Simulation summary

rev-vdW-DF2 gives an ordered monolayer of the aminosilane C14H16F17NSi (O-H* + R-SiMe2(NMe2) → O-SiMe2R* + HNMe2, R = 1H,1H,2H,2H-perfluorodecyl) on hydroxylated monoclinic ZrO2(-111), with 4.5 bridging OH per nm² (2.25 molecules per nm², 1 per cell) a number of gauche defects in the chains of 0 per cell, an average number of bonds formed with the substrate of 1 per molecule and an adsorbate–substrate bond distance r(Si–O) of 1.65 angstrom.

DD-PBE0 on HSE06 geometries predicts that Ge on Al's site next to Zn on Al's site in wurtzite AlN in P63mc (charge +1, spin 1/2, about C1 symmetry, nucleus: Zn with 4 N at 1.95 to 2.22 Å, part of the defect, 2.22 Å from the atom with the most spin) has a quadrupole coupling constant of ⁶⁷Zn of 52.3 MHz and a spin density integrated over the atom's Voronoi cell of 0.048 electrons.

rev-vdW-DF2 predicts that the band of the Hf-Cl stretch of Cl bonded to Hf (one mode per cell) at the reacting site after the step HfCl4 → HfCl3* + Cl* on bare InP(110) (1.5 nm² cell) (remark: the product may have lower forms) has a bond length averaged over the stretching bonds of 2.296 angstrom.

TASK predicts that interstitial hydrogen close to the interface of a-HfO2 on 1L WS2 (0.4 Å on the monolayer WS2 side of interface 1, bonded to 1 oxygen at charge +1 but to 1 hafnium at charge -1) (remark: one site in one model; shallow levels aren't counted) has a charge state of lowest formation energy for EF from Ev to Ec of monolayer WS2 of 1 e.